Computed values

Q: What does r2SCAN+rVV10 give for YBF (P3̄m1)?
A: The density is 4.81 g/cm³, the energy above competing phases is 134 meV/atom, the cohesive energy is 6.06 eV/atom and the states at Fermi level is 0.20 per eV per atom.

Task: estimate the r2SCAN+rVV10 result for GaZrSe (P4/nmm).
Answer: density 6.93 g/cm³, cohesive energy 5.01 eV/atom and states at Fermi level 0.489 per eV per atom

Task: estimate the r²SCAN result for PrNi₂Bi₂ (P4/nmm).
Answer: density 10.32 g/cm³, energy above competing phases 117 meV/atom and states at Fermi level 0.43 per eV per atom

Task: estimate the r2SCAN+rVV10 result for MgAl₂Se₄ (R3̄m).
Answer: density 4.41 g/cm³ and cohesive energy 3.93 eV/atom

Q: What does r2SCAN+rVV10 give for NbOCl₃ (P4̄2₁m)?
A: The density is 3.14 g/cm³, the energy above competing phases is -20 meV/atom and the cohesive energy is 4.69 eV/atom.
Measurements on NbOCl3 (P42/mnm) find a density of 3.05 g/cm³.

Q: What does r2SCAN+rVV10 give for CsSn₂Br₅ (I4/mcm)?
A: The density is 4.73 g/cm³ and the cohesive energy is 3.07 eV/atom.

Task: estimate the r²SCAN result for Li₂TeO₄ (P1̄).
Answer: density 4.52 g/cm³ and energy above competing phases 8 meV/atom
In the lab, Li2TeO4 (tetragonal, distorted inverse spinel, P4122) shows a density of 4.48 g/cm³ (measured density).

Q: What does r2SCAN+rVV10 give for Tl2Zn3Se4 (P-4m2)?
A: The density is 6.86 g/cm³, the energy above competing phases is 39 meV/atom and the cohesive energy is 2.94 eV/atom.

Task: estimate the r²SCAN result for Tb₂CrN₂S₂ (I4/mmm).
Answer: density 7.21 g/cm³, energy above competing phases 50 meV/atom and states at Fermi level 0.13 per eV per atom

Q: What does optB86b-vdW give for BiI3 (Cmcm)?
A: The density is 6.28 g/cm³ and the energy above competing phases is 62 meV/atom.
When BiI3 (hexagonal, R-3) is measured, the density is 5.78 g/cm³ (298 K).

Q: What does optB86b-vdW give for CsAs₄O₆Br (P6/mmm)?
A: The density is 4.36 g/cm³ and the energy above competing phases is -38 meV/atom.

Q: What does r2SCAN+rVV10 give for ThSnF₆ (P2₁/m)?
A: The density is 6.90 g/cm³, the energy above competing phases is -4 meV/atom and the cohesive energy is 5.59 eV/atom.

Task: estimate the r2SCAN+rVV10 result for Cs₂SnBr₆ (P6₃mc).
Answer: density 4.59 g/cm³, energy above competing phases 14 meV/atom and cohesive energy 2.99 eV/atom

Q: What does r²SCAN give for CoAu₂O₂ (P3̄m1)?
A: The density is 13.09 g/cm³, the cohesive energy is 4.16 eV/atom and the states at Fermi level is 0.52 per eV per atom.

Q: What does r²SCAN give for HfTeSe (Pnma)?
A: The density is 7.03 g/cm³, the energy above competing phases is 5 meV/atom and the cohesive energy is 4.99 eV/atom.

Task: estimate the r²SCAN result for YNiGa (Pnma).
Answer: density 6.75 g/cm³, energy above competing phases -30 meV/atom, cohesive energy 4.53 eV/atom and states at Fermi level 0.60 per eV per atom

Task: estimate the r²SCAN result for HfPtGe (Pnma).
Answer: density 14.71 g/cm³, energy above competing phases 108 meV/atom, cohesive energy 6.27 eV/atom and states at Fermi level 0.05 per eV per atom

Task: estimate the r²SCAN result for antifluorite Be₂Si.
Answer: density 2.08 g/cm³, cohesive energy 3.84 eV/atom and states at Fermi level 0.121 per eV per atom

Task: estimate the GGA-PBE result for Pa₃Sb₄ (I4̄3d).
Answer: density 10.18 g/cm³, energy above competing phases -14 meV/atom, cohesive energy 5.05 eV/atom and states at Fermi level 2.17 per eV per atom

Task: estimate the r²SCAN result for ZrCoSn (P-62m).
Answer: density 8.44 g/cm³, energy above competing phases 20 meV/atom, cohesive energy 5.00 eV/atom and states at Fermi level 0.22 per eV per atom

Q: What does r²SCAN give for baddeleyite-type NbON (P21/c)?
A: The density is 6.35 g/cm³, the energy above competing phases is -68 meV/atom and the cohesive energy is 6.68 eV/atom.

Task: estimate the r2SCAN+rVV10 result for Rb₃PS₄ (Pnma).
Answer: density 2.97 g/cm³, energy above competing phases -83 meV/atom and cohesive energy 3.50 eV/atom

Task: estimate the r²SCAN result for SrSiF₆ (R3̄m).
Answer: density 4.10 g/cm³, energy above competing phases -106 meV/atom and cohesive energy 5.28 eV/atom

Q: What does r2SCAN+rVV10 give for CsRbSc₂O₄ (P2/m)?
A: The density is 5.07 g/cm³ and the cohesive energy is 5.62 eV/atom.